Calculated properties

When ordered ZnS0.25Se0.75 (space group No. 160) is calculated with GW (G0W0 from r2SCAN), the theoretical band gap is 2.67 eV.
We ran DFT-PBEsol on Pt2IrAg (space group No. 47) and found that its volume is 15.1 Å³/atom.
We ran hybrid DFT (HSE06) on CaCo2BP (space group No. 107) and found that its theoretical band gap is 0.00 eV.
We ran DFT-PBEsol on Cr2Ni (space group No. 227) (in the unit cell of Cr2Ir) and found that its lowest optical phonon at the zone centre (negative if imaginary) is 133.5 cm⁻¹.
We ran HISS on TiWSi (space group P4/nmm) (on the lattice of TiVSi) and found that its theoretical band gap is 0.00 eV.
When CsKHgF6 (space group No. 156) is calculated with PET-MAD-S 1.6 (machine-learned potential), the shear modulus (Hill average) is 11.94 GPa, the Young's modulus (Hill average) is 31.55 GPa, the elastic constant C11 is 50.22 GPa, the elastic constant C12 is 28.25 GPa, the elastic constant C13 is 19.80 GPa and the elastic constant C33 is 35.90 GPa.
When Ta3W2Cu (space group No. 123) is calculated with DFT-PBEsol, the density of states within about 0.4 eV of the Fermi level is 0.817 states/eV per atom.
We ran AK13 on Ba2GeSiN4 (space group I-4) and found that its hole mass (harmonic mean over directions) is 1.163 m_e.
We ran PET-MAD-S 1.6 (machine-learned potential) on Ba3MgN (space group No. 221) and found that its energy of formation is -0.31 eV/atom.
When YGe3 (space group No. 221) is calculated with DFT-PBEsol, the density is 6.604 g/cm³, the mean distance to the nearest neighbour is 3.010 Å, the lattice constant a is 4.257 Å and the mean distance from the Ge site to its 12 nearest neighbours is 3.010 Å.
We ran r2SCAN+SOC on InB3As2Sb2 (space group No. 115) and found that its density of states within about 0.2 eV of the Fermi level is 0.017 states/eV per atom.
We ran PET-OMAD-S (machine-learned potential) on InAl5Sb6 (space group No. 146) and found that its volume is 29.9 Å³/atom.
When Ta3W5 (space group No. 123) is calculated with DFT-PBEsol, the phonon-limited resistivity at 300 K is 4.8 μΩ cm.
We ran DFT (LDA) on W2AlRh (space group No. 25) and found that its density of states within about 0.2 eV of the Fermi level is 0.537 states/eV per atom and its mean Fermi velocity is 4.090 10⁵ m/s.
When LiCu2VSe4 (space group No. 111) is calculated with PET-OMat-S (machine-learned potential), the energy of formation is -0.65 eV/atom.
We ran DFT (LDA) on ordered Pt2Ge0.5Si0.5 (space group No. 99) and found that its density of states within about 0.2 eV of the Fermi level is 0.195 states/eV per atom.
When ordered Cd0.2Zn0.8Se0.6Te0.4 (space group No. 160) is calculated with r2SCAN+rVV10, the volume is 25.8 Å³/atom.
We ran rev-vdW-DF2 on Zr4CN2 (space group No. 119) (in the unit cell of Nb4CN2) and found that its density of states within about 0.2 eV of the Fermi level is 0.624 states/eV per atom.
We ran DFT-PBEsol on Cd3AsBr3 (space group Pm) and found that its mean electron mass is 0.14 m_e.
When ordered Ba0.5Sr0.5F (space group No. 166) is calculated with PET-MAD-S 1.6 (machine-learned potential), the lowest optical phonon at the zone centre (negative if imaginary) is 75.80 cm⁻¹.
We ran N12 on Sr3Sc2O5Te (space group No. 123) and found that its volume is 16.9 Å³/atom.
When Y2ZrC3 (space group No. 139) is calculated with DFT (r2SCAN) (remark: without LO-TO splitting), the top optical phonon is 521 cm-1.
When magnesium scandium selenide (space group No. 166) is calculated with rVV10 (remark: without LO-TO splitting), the top optical phonon is 342 cm-1.
We ran DFT-PBEsol on TiRu2RhAl2 (space group No. 65) and found that its theoretical band gap is 0.00 eV.